Calculated properties

crystal; space group; system; method; result
Pt2Ag5H4; Cmmm; -; r²SCAN+D4; "shear modulus of elasticity 13 GPa; modulus of elasticity 36 GPa"
(21̄1̄3) Zr₈Re surface; R3̄; -; r²SCAN; WF 4.08 eV
YGeSbTe₄; P2₁/m; -; AMSET without the carriers' screening of phonons (r²SCAN's bands fitted to HSE06's, with spin-orbit coupling); "μh (AMSET, 900 K) 7 cm2/V·s; p-type Seebeck coefficient S (10¹⁹ cm⁻³, 900 K, AMSET) 405 μV/K; hole mobility μh at 900 K along the second-highest-mobility axis (AMSET) 9 cm2/V·s; polar optical phonon scattering rate of holes in the pure crystal at 900 K 234.2 per ps; ratio of POP to total scattering rate for holes in the pristine crystal at T = 900 K 81 %; AMSET-predicted p-type electrical conductivity at a carrier density of 10¹⁹ cm⁻³ and T = 900 K 11 S/cm"
Ba2Pb; Fm-3m; (211) surface; r²SCAN; surface formation energy 0.43 J/m^2